Calculated properties

Compound	Theory	Remark	Energy of the highest point on the proposed path relative to the reactants adsorbed separately [eV]
reaction of adsorbed Ti(CH3)Cl3 with adsorbed SiI3 to adsorbed Ti(CH3)Cl2 and adsorbed SiClI3 on Si/Ti-terminated C54-TiSi2(131) (axes a < b < c)	RPBE//rev-vdW-DF2	the barrier may be far too high, as the top wasn't joined to the reactant; no saddle, as the path falls straight to the products; a reactant or product has no intact minimum	1.96
NiHCl(a) + H(a) → NiCl(a) + H2(a) on NiAl(100) (Al-terminated)	rev-vdW-DF2	this method missed its lab check; no saddle was found on the path	1.22
the reaction Ru(CH3)F4* + H* → RuF4* + CH4* on Al/Ru-terminated RuAl(110)	RPBE//rev-vdW-DF2	the barrier may be far too high, as the top wasn't joined to the reactant; no saddle, as the path falls straight to the products	1.18
surface step ScI2* + H* → ScI* + HI* on the Sc/Si-terminated (010) surface of ScSi, indexed with axes c < a < b	optB88-vdW//rev-vdW-DF2	the same calculation in rev-vdW-DF2 missed its lab check; close to its periodic image, so may depend on the cell's size; a lower minimum lies just before the saddle; no saddle, and the path may rise further; the top lies below the separated reactants or products	2.53